First-principles data

K4Mg2PbSn in Amm2 by r²SCAN => electrons per atom (filled shells, Sn 5s) 1.7, band centre from the valence band top (filled shells, Sn 5s) -6.54 eV, electrons per atom (filled shells, Sn 5p) 4.1, band centre from the valence band top (filled shells, Sn 5p) -0.91 eV